First-principles data

With r2SCAN+rVV10 on r2SCAN geometries, we obtain for one W atom incorporated in the a-SiC:H network with 42% H (EF at midgap) (remark: not checked against measurements; the glass is a bond-switching model; no lower charge was tried) a q of the most stable charge state of 0.00 e.

With HSE06 on r2SCAN geometries, we obtain for Si-site Cu at the C core of the vacancy-type Frank partial dislocation in hexagonal SiC (P6_3mc) (4H polytype, b = 1/4[0001], line direction ⟨11-20⟩, fault plane (0001), lowest-energy core found, one defect every 12.3 Å along the line) (remark: not checked against measurements) a most stable charge state at the dislocation core with the Fermi level at mid-gap of -1 e, an equilibrium charge state q in the bulk for EF = E_VBM + Eg/2 of -1 e, an ε(+2/+1) − E_VBM,bulk at the core of 0.83 eV, an ε(+1/-1) − E_VBM,bulk at the core of 1.44 eV, a (+1/0) transition level above the bulk valence band maximum for the defect in bulk material of 0.04 eV and a (0/-1) transition level above the bulk valence band maximum for the defect in bulk material of 1.23 eV.

Calculations on Ge dissolved interstitially in a-Si:H with 10% H (EF at midgap) with DFT-r2SCAN (remark: not checked against measurements; a learned potential made the glass; no lower charge was tried) yield a q of the most stable charge state of 0.00 e.

With DD-PBE0 on r2SCAN geometries, we obtain for an interstitial Rb atom in porous organosilicate glass (SiCOH) with two methyls per three Si atoms (EF at midgap) (remark: not checked against measurements; the glass is a bond-switching model) a q of the most stable charge state of 1 e.